formula & space group & case & functional & density of states within about 0.2 eV of the Fermi energy [states/eV per atom] \\
\hline
trigonal HfTaSnS$_6$ & P3m1 & lattice fixed to that of HfTaSnSe$_6$ & r²SCAN+D3(BJ) & 0.285 \\
orthorhombic Pd$_4$NiCuSn$_2$ & Pmmm & sheared by +4.5% between the [010] and [001] axes & MS-PBEl & 0.393 \\